Computed values

ordered AlP0.2As0.8 (R3m, rhombohedral) by GGA-PBEsol => calculated bandgap energy 1.36 eV
Mn2CaSi4O12 (C2, monoclinic) by GGA-PBEsol => electronic density of states near the Fermi level (within about 0.4 eV) 0.069 states/eV per atom, spin polarization near the Fermi level 99.95 %, largest local magnetic moment (spin contribution) 3.163 μB
WGeSi (I4mm, tetragonal), antimony substitutional on silicon, sublattice concentration 1/9 by r²SCAN (remark: doubtful: it includes the strain energy of another functional's geometry) => substitutional energy 2.30 eV
ordered HgTe0.75Se0.25 (P-43m, cubic), neutral antisite selenium on the tellurium sublattice, 32 atoms per supercell, pure elements as reference by GGA-PBEsol => formation enthalpy -0.08 eV
AgLi3PCl (R3m, rhombohedral), (11-20) slab, film 7.1 angstroms in thickness by GGA-PBEsol => ionisation energy 4.44 eV
KIn2Ga (F-43m) by GGA-PBEsol => formation energy per atom 0.02 eV/atom
NiPS4 (C2/m, monoclinic), free-standing 2D crystal, 2 monolayers by DFT-LDA => total magnetic moment per atom 0.00 μB per atom
BiSb3Se2Te4 (Cm, monoclinic), lead substitutional on antimony (site 3 of 3), sublattice concentration 1/9 by GGA-PBE (remark: doubtful) => total magnetization of the cell 0.254 μB, largest local magnetic moment (spin contribution) 0.014 μB
GaAlAsBi (R3m) by r²SCAN => electronic density of states near the Fermi level (within about 0.4 eV) 0.057 states/eV per atom
ordered Ga0.5Al0.5N (P3m1, trigonal), (11-20) slab, film 6.3 angstroms in thickness by GGA-PBE => electron affinity 3.54 eV
PtSnSSe3 (Pm, monoclinic), free-standing 2D crystal, 1L nanosheet by HSE06@PBE (remark: doubtful) => ionisation energy 5.85 eV
molybdenum tungsten vanadium sulfide MoW2VS8 (Pmm2, orthorhombic) by PBE+D3(BJ) => formation energy per atom -0.97 eV/atom
Ga2CO (R3m, rhombohedral) by GGA-PBEsol => lowest Γ-point phonon frequency excluding acoustic modes (imaginary reported as negative) 112.3 cm-1
Ga3P2As (I-4m2, tetragonal), (100) slab, film 5.8 angstroms in thickness by SCAN => ionisation energy 5.39 eV
Sc4InN5 (R-3m), Si substituting for N (site 1 of 3), 20% Si by WC => calculated E_gap (HOMO-LUMO) 0.000 eV
CaY2Se4 (P2/m) by HSE06@PBE => calculated bandgap energy 2.06 eV